[r²SCAN] tetragonal Li2PbGeS4 (space group I-42m, no. 121): bulk modulus = 41 GPa
[r²SCAN] orthorhombic TaVMo (space group Imma, no. 74): bulk modulus = 231 GPa
[r²SCAN] rhombohedral RbIrS2 (space group R-3m, no. 166): bulk modulus = 78 GPa
[r²SCAN+rVV10] TiVP (space group Pnma): bulk modulus = 200 GPa
[r²SCAN+rVV10] trigonal CdPdTeO6 (space group P-31c, no. 163): bulk modulus = 138 GPa
[r²SCAN] orthorhombic calcium chloride (space group Pnnm, no. 58): bulk modulus = 24 GPa
[r²SCAN] cubic NiCd (space group Fd-3m, no. 227): bulk modulus = 106 GPa
[r²SCAN+U] monoclinic SrV4O8 (space group P21/c, no. 14): bulk modulus = 162 GPa